First-principles data

EAM (force field) predicts that TiW [Cmmm, No. 65] (-2% biaxial strain in the (001) plane) (remark: without LO-TO splitting) has a highest phonon wavenumber at q = 0 (without LO–TO splitting) of 287 1/cm.
DFT (PBE) gives MgHfO3 [R3c] (remark: without LO-TO splitting) a highest phonon wavenumber at q = 0 (without LO–TO splitting) of 743 1/cm.
MACE-MPA-0 (machine-learned potential) predicts that NaLiBi2Hf4O12 [Pm] (remark: without LO-TO splitting) has a highest phonon wavenumber at q = 0 (without LO–TO splitting) of 752 1/cm.
MACE-MPA-0 (machine-learned potential) gives ordered MgZr0.5Ti0.5O3 [I4/m, No. 87] (remark: without LO-TO splitting) a highest phonon wavenumber at q = 0 (without LO–TO splitting) of 885 1/cm.